First-principles data

r²SCAN predicts that H at the Σ7 (21-30)[0001] symmetric tilt grain boundary in hcp Ru (interstitial, 1.64 solute atoms per nm²) has a shortest H-Ru contact of 1.89 Å, a q_Bader(H solute) of -0.22 e and a solute-induced expansion normal to the boundary (relative to the clean boundary) of 0.03 Å.